First-principles data

| compound | system | theory | remark | result |
|---|---|---|---|---|
| Ge(110):H with one H per top Ge | etch step Br2(g) → Br (on a further H) + Br (on the site's own Ge and its neighbour Ge), with the surface's Ge-Ge (the named bond) and Ge-Ge and Ge-H parted, which frees HBr (the first reaction of Br2 near the Ge-Ge back bond of (*Ge)(*GeH)GeBr2; once the site has reacted with 1 HBr), surface area of 1.36 nm² per cell | r2SCAN+rVV10 | - | zero-point correction to the activation barrier (from the adsorbed state) -0.01 eV; zero-point correction to the transition-state energy (relative to the separated reactants) 0.00 eV; zero-point correction to the adsorption energy before reaction 0.01 eV; zero-point correction to the reaction energy (from the separated reactants to the product) 0.02 eV |
| surface-fluorinated α-Al₂O₃(0001), 10.2 F nm⁻² | ligand transfer F* + SiCl(CH3)3 → Cl* + SiF(CH3)3, which hands Cl to a top Al atom (originally bonded to 2 O and 2 F), surface area of 1.37 nm² per cell | r2SCAN+rVV10 | the starting site has a lower form | zero-point correction to the activation barrier (from the adsorbed state) 0.00 eV; zero-point correction to the transition-state energy (relative to the separated reactants) 0.03 eV; zero-point correction to the adsorption energy before reaction 0.03 eV; zero-point correction to the reaction energy (from the separated reactants to the separated products) -0.01 eV |
| hydroxylated monoclinic HfO2(001), with 7.6 bridging OH per nm² | reaction O-H* + O-BCl2* → (O)2BCl* + HCl (later ligand exchange; following O-H* + BCl3 → O-BCl2* + HCl; the grafted B is bonded to two O of the surface), 1.06 nm² cell | r2SCAN+rVV10 | the initial surface has a lower form; the saddle covers only part of the step | zero-point correction to the activation barrier -0.01 eV |
| low-cristobalite SiO₂(101) carrying 4.9 single silanol (≡Si–OH) sites per nm² | etch step (*O)SiCl3 + Cl2(g) → *OCl + SiCl4(g) (Cl2 breaking the last Si-O back bond; once the site has reacted with 2 HCl), simulation cell of 1.63 nm² | r2SCAN+rVV10 | - | zero-point correction to the activation barrier (from the adsorbed state) -0.01 eV; zero-point correction to the transition-state energy (relative to the separated reactants) 0.00 eV; zero-point correction to the adsorption energy before reaction 0.01 eV; zero-point correction to the reaction energy (from the separated reactants to the separated products) -0.01 eV |
| bixbyite In₂O₃(111) ALD starting surface with 3.4 bridging hydroxyls (OH) per nm² | reaction O-H* + Sn(tBu)(NMe2)3 → O-Sn(tBu)(NMe2)2* + HNMe2 (first ligand exchange), A = 1.78 nm² per surface cell | r2SCAN+rVV10 | - | zero-point correction to the activation barrier (from the adsorbed state) -0.07 eV; zero-point correction to the transition-state energy (relative to the separated reactants) -0.06 eV; zero-point correction to the adsorption energy before reaction 0.02 eV; zero-point correction to the reaction energy (from the separated reactants to the separated products) 0.06 eV |
| CoCl₂(101̄4) surface | ligand transfer Cl* + CF3COOH → CF3COO* + HCl, which hands CF3COO to a top Co atom (originally bonded to 5 Cl), surface area of 1.49 nm² per cell | r2SCAN+rVV10 | - | zero-point correction to the activation barrier (from the adsorbed state) -0.12 eV; zero-point correction to the transition-state energy (relative to the separated reactants) -0.09 eV; zero-point correction to the adsorption energy before reaction 0.03 eV; zero-point correction to the reaction energy (from the separated reactants to the separated products) -0.13 eV |
| a-Si₃N₄ with 4.3 NH₂/nm² and 4.3 NH/nm² | etch step (*N)3Si(NH2) + HF(g) → (*N)3SiF + NH3(g) (HF replacing NH2, with a neighbouring group of the surface as the proton's relay), initial coordination shell of the reacting Si: 4 N at 1.72, 1.75, 1.77 and 1.77 Å, scissile bond 1.72 Å, supercell area 1.16 nm² | r2SCAN+rVV10 | one patch of a glass that a learned potential made; one site of one small amorphous model; the surface is metastable, as it has a lower form | zero-point correction to the activation barrier (from the adsorbed state) 0.05 eV; zero-point correction to the transition-state energy (relative to the separated reactants) 0.14 eV; zero-point correction to the adsorption energy before reaction 0.1 eV |
| otherwise unpassivated InSb(110) surface | reaction PH3(g) + CH3* → PH2* + CH4(g) (exchange with a surface group; the molecule's H atom bonds to the surface group's C atom, and the rest of the molecule stays on the surface) at a surface In atom, H on an adjacent Sb, 1.80 nm² surface cell | r2SCAN+rVV10 | - | zero-point correction to the activation barrier (from the adsorbed state) -0.08 eV; zero-point correction to the transition-state energy (relative to the separated reactants) -0.02 eV; zero-point correction to the adsorption energy before reaction 0.06 eV; zero-point correction to the reaction energy (from the separated reactants to the separated products) 0.06 eV |
| fluorinated β-Ga2O3(010), with 2.9 terminal F and 8.7 bridging F per nm² | etch step HCl(g) → Cl (on 1 Ga) + H (on 1 O) (HCl splitting its H-Cl bond, starting over Ga and O), 1.37 nm² cell | r2SCAN+rVV10 | the surface is metastable, as it has a lower form | zero-point correction to the activation barrier (from the adsorbed state) -0.06 eV; zero-point correction to the transition-state energy (relative to the separated reactants) 0.00 eV; zero-point correction to the adsorption energy before reaction 0.06 eV; zero-point correction to the reaction energy (from the separated reactants to the product) 0.15 eV |
| Si(100)-(2×1), with one Cl on each dimer atom | etch step (*Si)2(*SiCl)SnCl + Cl2(g) → (*Si)2SnCl2 + *SiCl2 (Cl2 breaking the Sn-Si dimer bond; Sn in place of the reacting Si atom), 1.18 nm² cell | r2SCAN+rVV10 | a state is metallic, and so sensitive to the k-mesh; its electronic state is in doubt | zero-point correction to the activation barrier (from the adsorbed state) -0.02 eV; zero-point correction to the transition-state energy (relative to the separated reactants) 0.00 eV |
| clean wurtzite ZnO(101̄0) surface | reaction GaMe3 → GaMe2* + Me* (dissociative adsorption), A = 1.34 nm² per surface cell | r2SCAN+rVV10 | - | zero-point correction to the activation barrier (from the adsorbed state) -0.02 eV; zero-point correction to the transition-state energy (relative to the separated reactants) -0.02 eV; zero-point correction to the adsorption energy before reaction 0.00 eV; zero-point correction to the reaction energy (from the separated reactants to the product) -0.01 eV |
| H-covered (0001) surface of GaN | reaction B(C2H5)3(g) + H* → B(C2H5)2* + C2H6(g) (exchange with a surface group; the molecule's C atom bonds to the surface group's H atom, and the rest of the molecule stays on the surface) at a surface Ga atom, 0.75 ML H coverage, 1.05 nm² surface cell | r2SCAN+rVV10 | - | zero-point correction to the activation barrier (from the adsorbed state) 0.03 eV; zero-point correction to the transition-state energy (relative to the separated reactants) 0.02 eV; zero-point correction to the adsorption energy before reaction -0.01 eV; zero-point correction to the reaction energy (from the separated reactants to the separated products) 0.04 eV |
| otherwise unpassivated GaSb(110) surface | reaction PHC(CH3)3* → PH* + H* + CH2C(CH3)2(g) (β-hydride elimination; the group's β H atom goes to a surface Sb atom that is three or more bonds from its site) at two bonded surface atoms (Ga-PHC(CH3)3 and Sb-H), A = 1.58 nm² per surface cell | r2SCAN+rVV10 | - | zero-point correction to the activation barrier (from the start of the path) -0.25 eV; zero-point correction to the reaction energy (to the separated products) -0.24 eV |
| otherwise unpassivated AlN(101̄0) surface | reaction Ga(CH3)2* + H* → GaCH3* + CH4(g) (elimination from an adsorbed fragment; the group's CH3 leaves with the other site's H) at two bonded surface atoms (Al-H and N-Ga(CH3)2), A = 1.23 nm² per surface cell | r2SCAN+rVV10 | the surface rearranged as it relaxed | zero-point correction to the activation barrier (from an intermediate) -0.07 eV; zero-point correction to the reaction energy (to the separated products) 0.01 eV |
| adsorbate-free anatase TiO₂(001) | etch step COF2(g) → COF (on 1 O and 1 Ti) + F (on 1 Ti) (COF2 breaking its C-F bond), surface area of 1.28 nm² per cell | r2SCAN+rVV10 | the path starts from an adduct; the saddle covers only a later part of the step; the surface is metastable, as it has a lower form | zero-point correction to the activation barrier (from the adsorbed state) -0.02 eV |
| pristine TiN(100) surface | reaction AlMe2* → AlMe* + Me* (further dissociation; following AlMe3 → AlMe2* + Me*; the grafted Al is bonded to one N of the surface), A = 1.16 nm² per surface cell | r2SCAN+rVV10 | its electronic state is in doubt; the saddle may be that of another motion | zero-point correction to the activation barrier -0.05 eV |